Task: estimate the r²SCAN result for BaMg3Au (Pm-3m).
Answer: magnetisation 0.072 T and spin polarisation at Fermi level 29 %

Task: estimate the r2SCAN+rVV10 result for C13H10O5 (P-1).
Answer: electron density of states mass 14 m_e, effective density of conduction states at 300 K 1.4e+21 per cm³, distance to the next conduction band 0.00 eV, hole mass 11 m_e, hole density of states mass 13 m_e and effective density of valence states at 300 K 1.2e+21 per cm³